Crystal	Symmetry	Case	Theory	Remark	Result
amorphous SiBCN with 8% H (modelled as Si28B24N54C8H10)	-	reaction B-N + H2O → B-OH + H-N of one molecule with one B-N bond, at one 1.51 Å bond picked as typical, with the attacked B bonded to 2 N and 1 C, and the leaving N to 1 B and 2 Si at angles of 124° and 140° to the bond	rev-vdW-DF2 on r2SCAN+rVV10 geometries	barely checked against measurements; the glass is a bond-switching model; this glass's gap and easiest reactions may be those of defects; probably about 0.2 eV too low, to judge by coupled cluster on molecules	TS energy (relative to the isolated molecule and bare glass) 1.02 eV; activation energy relative to the molecule's lowest-energy state next to the bond 1.49 eV
HfZrO4	Pc	interstitial H next to interstitial H, polar orthorhombic phase, Hf and Zr in alternate (001) planes, charge -1, spin 1/2, about C1 symmetry	r2SCAN on HSE06 geometries	this charge is never the stable one	sum of H atomic spin populations 0.29 electrons; sum of Hf atomic spin populations 0.05 electrons; sum of O atomic spin populations 0.20 electrons; sum of Zr atomic spin populations 0.46 electrons
amorphous Al2O3 with 7.2 OH per nm²	-	reaction O-H* + MoO2Cl2 → O-MoO2Cl* + HCl at a full inhibitor layer of hexanethiol (bound by HexSH + OH* → C6H13S* + H2O; 4.5 per nm²), 1.11 nm² cell, gas at 10 Pa	transition-state theory on optB88-vdW//r2SCAN+rVV10	not checked against measurements; one patch of a glass that a learned potential made; the slab has a lower form; with estimated vibrations	lg(k/s⁻¹) for the reaction starting from the adsorbed state, 400 °C 2.4
gas-phase electron-impact dissociative ionization OBr2 + e⁻ → Br⁺ + BrO + 2e⁻	-	-	CCSD(T)//ωB97X-D3(BJ)	not checked against measurements	thermochemical threshold Eth(0 K) 12.98 eV